Computed values

Task: estimate the ωB97X-D3(BJ) result for the protonolysis reaction WO(NH$_2$)$_2$Cl$_2$(g) + NH$_3$(g) → WO(NH$_2$)$_3$Cl(g) + HCl(g).
Answer: reacting W-Cl bond length in reactant 1 2.44 angstrom, Mayer bond index for the W-Cl bond that reacts in the first reactant 0.80, net charge on the W atom in reactant 1 by Hirshfeld partitioning 0.72 e, H–N bond length (reacting bond, second reactant) 1.01 angstrom and Mayer's bond order for the reacting hydrogen-nitrogen bond in the second-listed reactant 1.00

Q: What does ωB97X-D3(BJ) give for the transition state of the gas-phase ligand metathesis of WH(O)2Cl with SiH4 yielding WH2(O)2 and SiH3Cl (singlet path)?
A: The breaking W–Cl bond length is 2.51 angstrom, the Mayer bond order for the W-Cl bond being cleaved is 0.54, the breaking Si–H bond length is 1.70 angstrom, the Mayer bond order for the Si-H bond being cleaved is 0.45, the interatomic distance R(W-H) of the incipient bond is 1.81 angstrom and the Mayer bond order of the developing tungsten–hydrogen bond is 0.46.